crystal & space group & system & theory & result \\
\hline
La₂Pd₂Sn & P4/mbm & - & PBEsol & density of states within about 0.2 eV of the Fermi level 0.682 states/eV per atom \\
SrIrNiZn & - & (11-20)-oriented slab, thickness ~8 Å, Pt replacing the outermost Ir atoms & vdW-DF2 & density of states within about 0.2 eV of the Fermi level 0.675 states/eV per atom \\
FeIrB(100) surface & Fdd2 & 8.4 Å thin film & PBEsol & density of states within about 0.2 eV of the Fermi level 0.641 states/eV per atom; spin polarisation near the Fermi level -41.03 %; largest spin moment on one atom 2.708 μB \\
Nb2W2Mo3 & C2/m & (100) surface, 14.9 Å film & HSE06 & density of states within about 0.2 eV of the Fermi level 0.493 states/eV per atom \\
Mg3Ga2Al & - & (010) film, about 7 Å thick ({001} on the underlying tetragonal axes), with Cd for the outermost Mg & PBEsol+D3(BJ) & density of states within about 0.2 eV of the Fermi level 0.452 states/eV per atom \\
TaMoN(110) surface & P4/nmm & 10.8 Å thin film & r²SCAN & density of states within about 0.2 eV of the Fermi level 0.354 states/eV per atom \\
Nb₂V₃Fe(10-10) surface & P6₃/mmc & 4.3 Å thin film & HSE06 & density of states within about 0.2 eV of the Fermi level 0.549 states/eV per atom \\
RhPdAs & - & (10-10) film, about 11 Å thick (on the ordered crystal's own axes), with Ni for the outermost Pd & PBEsol & density of states within about 0.2 eV of the Fermi level 0.441 states/eV per atom \\
Pd (palladium) & - & (311) slab, 10.5 Å thin film & r²SCAN+SOC & density of states within about 0.2 eV of the Fermi level 2.008 states/eV per atom \\
HfRhSi & - & (100)-oriented slab, thickness ~13 Å, Ti replacing the outermost Hf atoms & r²SCAN & density of states within about 0.2 eV of the Fermi level 0.555 states/eV per atom \\
Co3Si & I4/mcm & - & HSE06 & density of states within about 0.2 eV of the Fermi level 0.248 states/eV per atom; spin polarisation near the Fermi level -12.82 %; largest spin moment on one atom 1.785 μB \\
FeCoPt(100) surface & Imm2 & 5.3 Å thin film & PBEsol & density of states within about 0.2 eV of the Fermi level 1.096 states/eV per atom; spin polarisation near the Fermi level -62.89 %; largest spin moment on one atom 3.026 μB \\
CuZnAs & P-3m1 & (0001) surface, 14.4 Å film & PBEsol & density of states within about 0.2 eV of the Fermi level 0.407 states/eV per atom \\
Nb2Si & I4/mcm & (100) surface, 9.2 Å film & PBEsol & density of states within about 0.2 eV of the Fermi level 0.871 states/eV per atom \\
Ta₄Mo & I4/mmm & - & r²SCAN+SOC & density of states within about 0.2 eV of the Fermi level 1.119 states/eV per atom \\
Ag6Al & R-3 & (11-20) surface, 7.6 Å film & r²SCAN & density of states within about 0.2 eV of the Fermi level 0.352 states/eV per atom \\